[HSE06+D3] Bi4Sb2S3 in P-3m1, +0.75% biaxial strain in the (0001) plane: strain perpendicular to the (0001) plane = -0.772 %
[HSE] Cs2K2ZnP2 in R-3m, (11-20) biaxial strain, ε = +1.5%: calculated bandgap = 1.55 eV
[r²SCAN] ordered Ta1.5Nb0.5HfC3 in P3m1, cell parameters taken from Ta3NbTi2C6: mean NN distance = 2.202 Å, average Hf-site bond length (6 nearest neighbors) = 2.244 Å
[HSE] KBaSF in P4/nmm: calculated minimum direct band gap = 3.793 eV
[MACE-MPA-0 (machine-learned potential)] Be2CdZnSe4 in P3m1: arithmetic mean of the Voigt and Reuss shear moduli = 25.16 GPa, Hill-averaged Young's modulus = 66.59 GPa, C11 = 94.75 GPa, C12 = 45.36 GPa, C13 = 37.96 GPa, C33 = 138.1 GPa
[mBEEF] La2W4Pb3SiC2 in I4mm: E_form = 0.09 eV atom⁻¹
[WC] ordered IrGa0.5Al0.5 in P4/mmm, cell parameters taken from Co2GaAl: average DOS within approximately ±0.2 eV of the Fermi level = 0.246 states/eV per atom, ⟨v_F⟩ = 4.131 10⁵ m/s
[PET-MAD-S 1.6 (machine-learned potential)] HfZr2TiN4 in P-6m2: lowest zone-centre optic mode frequency (negative when imaginary) = 116.7 cm^-1